Computed values

hexagonal V3W2B4C3 [P-6m2], along: 0 0 1 by r²SCAN -> ideal tensile strength in the [001] direction 62.2 GPa, critical strain at the ideal tensile strength 19 %